DFT results

Q: What does PBEsol on HSE06 geometries give for Zn at an interstitial site in diamond cubic silicon (Fd3̄m, no. 227) (charge +1, spin 1/2, about Td symmetry, nucleus: Si with 4 Si at 2.36 Å, 7.08 Å from the atom with the most spin, mean of 4 alike) (remark: probably depends on the cell's size; the isotropic part lacks core polarization)?
A: The isotropic ²⁹Si hyperfine coupling a is -2.99 MHz and the axial ²⁹Si hyperfine coupling b (A∥ = a + 2b) is 0.00 MHz.